A neutral V vacancy in VNbO4 (space group C2/c) (24-atom cell) was studied in HSE06, where its theoretical maximum gap around the Fermi energy equals 2.474 eV, its theoretical occupied-unoccupied gap equals 2.474 eV, its net spin magnetization integrated over the cell equals 3 μB and its largest local spin magnetic moment μ<sub>spin</sub> equals 0.848 μB.
Within HISS, an In atom occupying a Mo lattice site (InMo) (site 3 of 3) in a sheet of Mo3 Re1 S10 Ta1 (sublattice concentration 1/6) (remark: doubtful: a hybrid seldom loses a moment, so this one has probably kept a false state from its start) is found to have a theoretical maximum gap around the Fermi energy of 0.444 eV, a theoretical occupied-unoccupied gap of 0.000 eV, a net spin magnetization integrated over the cell of 0.000 μB and a largest local spin magnetic moment μ<sub>spin</sub> of 0.542 μB.
W substituting for Te in Ba2MgTeO6 (space group Fm-3m) (1 in 4) was studied in PBEsol, where its theoretical maximum gap around the Fermi energy equals 2.645 eV and its theoretical occupied-unoccupied gap equals 2.645 eV.
Si replacing O (Si<sub>O</sub>) in ZrGeO<sub>4</sub> (space group #88) (12.5% Si doping) was studied in HSE06, where its theoretical maximum gap around the Fermi energy equals 3.150 eV and its theoretical occupied-unoccupied gap equals 3.150 eV.
Cl replacing F (Cl<sub>F</sub>) (7-fold site) in SrAg<sub>6</sub>F<sub>8</sub> (space group #148) (substituted fraction x = 1/24) was studied in GW (G₀W₀@HSE06), where its theoretical maximum gap around the Fermi energy equals 3.348 eV and its theoretical occupied-unoccupied gap equals 3.348 eV.
P replacing O (P<sub>O</sub>) in ordered Ba<sub>0.5</sub>Sr<sub>0.5</sub>O (space group #187) (substituted fraction x = 1/18) was studied in HSE06@PBE, where its theoretical maximum gap around the Fermi energy equals 1.538 eV, its theoretical occupied-unoccupied gap equals 1.534 eV, its net spin magnetization integrated over the cell equals 1 μB and its largest local spin magnetic moment μ<sub>spin</sub> equals 0.229 μB.
La replacing Sr (La<sub>Sr</sub>) (15-fold site) in Sr<sub>2</sub>GeO<sub>4</sub> (space group #40) (substituted fraction x = 1/8) was studied in GW (G₀W₀@r²SCAN), where its theoretical maximum gap around the Fermi energy equals 2.551 eV and its theoretical occupied-unoccupied gap equals 1.807 eV.
AgAlTe<sub>2</sub> (space group #122) was studied in HSE06+SOC, where its theoretical maximum gap around the Fermi energy equals 1.940 eV and its theoretical occupied-unoccupied gap equals 1.940 eV. As measured, it has a band gap of 2.27 eV.
Within HSE06, ScInGaN<sub>3</sub> (space group #8) is found to have a theoretical maximum gap around the Fermi energy of 2.449 eV and a theoretical occupied-unoccupied gap of 2.449 eV.
Within HSE06, Sn replacing Al (Sn<sub>Al</sub>) (site 2 of 3) in Al<sub>3</sub>P<sub>2</sub>As (space group #36) (substituted fraction x = 1/36) is found to have a theoretical maximum gap around the Fermi energy of 2.226 eV and a theoretical occupied-unoccupied gap of 0.000 eV.
Within HSE06, a neutral In vacancy (V<sub>In</sub>) in YInSe<sub>3</sub> (space group #148) (30-atom simulation cell) is found to have a theoretical maximum gap around the Fermi energy of 1.381 eV, a theoretical occupied-unoccupied gap of 0.000 eV, a net spin magnetization integrated over the cell of 3 μB and a largest local spin magnetic moment μ<sub>spin</sub> of 0.307 μB.
Se replacing Al (Se<sub>Al</sub>) in beta-Al<sub>2</sub>TiO<sub>5</sub> (substituted fraction x = 1/12) was studied in DD-PBE0, where its theoretical maximum gap around the Fermi energy equals 2.816 eV, its theoretical occupied-unoccupied gap equals 1.089 eV, its net spin magnetization integrated over the cell equals 1 μB and its largest local spin magnetic moment μ<sub>spin</sub> equals 0.678 μB.